Simulation summary

Rh<sub>2</sub>Te in P31m, neutral Te vacancy defect (VTe) (site 2 of 2), 27-atom host supercell by HSE12 -> electronic density of states near the Fermi level (within about 0.4 eV) 0.473 states/eV per atom
Mg7In in Fm-3m by DFT-LDA (remark: doubtful) -> electronic density of states near the Fermi level (within about 0.4 eV) 0.383 states/eV per atom
Sc6IrTe2 in P31m, P substituting for Te, 1 in 12 by DFT-LDA -> electronic density of states near the Fermi level (within about 0.4 eV) 1.012 states/eV per atom
AgCu<sub>2</sub> in I4/mmm, neutral Ag vacancy defect (VAg), 27-atom host supercell by DFT-LDA -> electronic density of states near the Fermi level (within about 0.4 eV) 0.290 states/eV per atom
Ca<sub>3</sub>Ir<sub>2</sub>Ge<sub>4</sub> in C2/m, substitutional Mn on the Ir site (MnIr), 1 of 8 replaced by vdW-DF2 -> electronic density of states near the Fermi level (within about 0.4 eV) 0.481 states/eV per atom, spin polarization around the Fermi energy -5.29 %, total spin moment per cell 1.611 μ_B, largest atomic spin magnetic moment 1.820 μ_B
Hf<sub>3</sub>Ge<sub>2</sub> in P4/mbm, substitutional Au on the Ge site (AuGe), 1 of 12 replaced by HSE -> electronic density of states near the Fermi level (within about 0.4 eV) 0.515 states/eV per atom
NbMoCoAl<sub>9</sub> in P312, neutral Al vacancy defect (VAl) (site 3 of 4), 36-atom host supercell by vdW-DF-C09 -> electronic density of states near the Fermi level (within about 0.4 eV) 0.622 states/eV per atom, spin polarization around the Fermi energy -2.38 %, total spin moment per cell 1.253 μ_B, largest atomic spin magnetic moment 0.527 μ_B
NaPd<sub>3</sub>Si<sub>2</sub> in Imm2, neutral Na vacancy defect (VNa) (site 1 of 2), 36-atom host supercell by r²SCAN -> electronic density of states near the Fermi level (within about 0.4 eV) 0.231 states/eV per atom
Mg<sub>2</sub>LaZn<sub>3</sub> in P6/mmm, substitutional Ni on the Zn site (NiZn), 1 of 18 replaced by HSE -> electronic density of states near the Fermi level (within about 0.4 eV) 0.393 states/eV per atom
SnSbTe<sub>3</sub> in P-1, neutral Sb-on-Sn antisite (SbSn), 30-atom host supercell by r2SCAN+rVV10 -> electronic density of states near the Fermi level (within about 0.4 eV) 0.383 states/eV per atom
KLi<sub>6</sub>IrO<sub>6</sub> in R-3m, neutral Ir-on-Li antisite (IrLi), 28-atom host supercell by HSE -> electronic density of states near the Fermi level (within about 0.4 eV) 0.010 states/eV per atom, total spin moment per cell 2 μ_B, largest atomic spin magnetic moment 0.609 μ_B
Sr<sub>3</sub>LaFe<sub>4</sub>O<sub>12</sub> in Im-3m by mBEEF -> electronic density of states near the Fermi level (within about 0.4 eV) 0.228 states/eV per atom, largest atomic spin magnetic moment 3.396 μ_B
ZrNi<sub>3</sub>Zn<sub>2</sub> in P-3m1, substitutional In on the Zn site (InZn) (next to 8 Ni), doped with 25% indium by OFR2 -> electronic density of states near the Fermi level (within about 0.4 eV) 0.624 states/eV per atom
A15 V3Pd in Pm-3n, Nb substituting for V, 1 in 24 by rMS-RPBEl -> electronic density of states near the Fermi level (within about 0.4 eV) 1.278 states/eV per atom
YScPd in P31m, substitutional Ta on the Sc site (TaSc), 1 of 9 replaced by r²SCAN -> electronic density of states near the Fermi level (within about 0.4 eV) 0.946 states/eV per atom
Mo<sub>2</sub>Pt<sub>4</sub>Ni<sub>3</sub> in C2/m by GGA-PBEsol -> electronic density of states near the Fermi level (within about 0.4 eV) 0.713 states/eV per atom
GdOs<sub>2</sub>Si<sub>2</sub> in I4/mmm, substitutional Fe on the Os site (FeOs), 1 of 10 replaced by r²SCAN -> electronic density of states near the Fermi level (within about 0.4 eV) 0.543 states/eV per atom, spin polarization around the Fermi energy -16.03 %, total spin moment per cell 37.2 μ_B, largest atomic spin magnetic moment 6.818 μ_B
MgZr3N4 in I4/mmm, P substituting for N (next to 2 Mg and 4 Zr), 1 in 20 by r²SCAN -> electronic density of states near the Fermi level (within about 0.4 eV) 0.214 states/eV per atom
Co3Ag3Cu in R3m, Au substituting for Ag (site 2 of 3), 8.33% Au by SOGGA11 -> electronic density of states near the Fermi level (within about 0.4 eV) 0.853 states/eV per atom, spin polarization around the Fermi energy -58.80 %, total spin moment per cell 19.63 μ_B, largest atomic spin magnetic moment 1.682 μ_B
SrMgAl<sub>4</sub> in P-3m1, substitutional Ag on the Mg site (AgMg), 1 of 9 replaced by TM (remark: doubtful) -> electronic density of states near the Fermi level (within about 0.4 eV) 0.499 states/eV per atom
Sc2TiPt9 in P4/mmm, neutral Pt vacancy (site 3 of 4), 24-atom cell by GGA-PBEsol -> electronic density of states near the Fermi level (within about 0.4 eV) 0.511 states/eV per atom
Sc4PtAu3 in Pmmm, neutral Au-on-Sc antisite (next to 8 Au), 32-atom cell by GGA-PBEsol -> electronic density of states near the Fermi level (within about 0.4 eV) 0.667 states/eV per atom
TiNb in I4/mmm, neutral Nb-on-Ti antisite (NbTi) (next to 6 Nb and 8 Ti), 32-atom host supercell by r²SCAN -> electronic density of states near the Fermi level (within about 0.4 eV) 1.563 states/eV per atom
RhAu2Bi4 in C2/m by r²SCAN -> electronic density of states near the Fermi level (within about 0.4 eV) 0.445 states/eV per atom
Sr2Au2Sb in C2/m, neutral Au interstitial, 30-atom cell by HSEsol -> electronic density of states near the Fermi level (within about 0.4 eV) 0.317 states/eV per atom
Ag<sub>9</sub>Zn<sub>2</sub>Ga in P4/mmm, substitutional In on the Zn site (InZn), 1 of 4 replaced by r²SCAN -> electronic density of states near the Fermi level (within about 0.4 eV) 0.287 states/eV per atom
Pd4MnPt5Ni4 in Amm2 by GGA-PBEsol -> electronic density of states near the Fermi level (within about 0.4 eV) 1.335 states/eV per atom, spin polarization around the Fermi energy -17.38 %, largest atomic spin magnetic moment 3.761 μ_B, mixing energy relative to Pd<sub>2</sub>Pt<sub>3</sub>Ni<sub>2</sub> and Pd<sub>2</sub>Mn<sub>3</sub>Ni<sub>2</sub> in the I4mm structure -87.68 meV atom⁻¹
Rh2AgSe4 in I41/amd, I substituting for Se, 1 in 16 by GGA-PBEsol -> electronic density of states near the Fermi level (within about 0.4 eV) 0.452 states/eV per atom
UAsSb in P4/nmm, substitutional Sc on the U site (ScU), 1 of 8 replaced by DFT-LDA -> electronic density of states near the Fermi level (within about 0.4 eV) 1.813 states/eV per atom, spin polarization around the Fermi energy 11.17 %, total spin moment per cell 1.964 μ_B, largest atomic spin magnetic moment 1.560 μ_B
Ca2Ru4B2SnSi3 in I4mm by HSE -> electronic density of states near the Fermi level (within about 0.4 eV) 0.224 states/eV per atom, mixing energy relative to CaRu<sub>2</sub>BSi<sub>2</sub> and CaRu<sub>2</sub>BSn<sub>2</sub> in the P4/mmm structure 8.331 meV atom⁻¹
HfPTe in C2/m by r²SCAN -> electronic density of states near the Fermi level (within about 0.4 eV) 0.141 states/eV per atom
Hf3ZrPt4Pd8 in I4/mmm by GGA-PBEsol -> electronic density of states near the Fermi level (within about 0.4 eV) 0.388 states/eV per atom, mixing energy relative to HfPtPd<sub>2</sub> and ZrPtPd<sub>2</sub> in the P4/mmm structure 0.803 meV atom⁻¹